Computed values

amorphous form of InGaZnO4, H atom (of a hydroxyl; nearest O at 0.981 and 1.92 Å; its O has In at 2.19 Å (which has 6 O), In at 2.27 Å (5 O)) at interstitial H (charge -1; as a hydroxyl; nearest metals Ga at 2.4 Å, In at 2.5 Å, In at 2.7 Å, In at 2.9 Å and In at 3.1 Å); LAK on r²SCAN geometries (remark: such values missed their lab check, which had only other elements; a learned potential made the glass; metals trap two of the electrons, and in HSE06 such forms are almost never as stable as charge +1; includes a lasting rearrangement of the glass); nuclear quadrupole coupling constant C_Q of ²H: 0.245 MHz; quadrupolar asymmetry: 0.05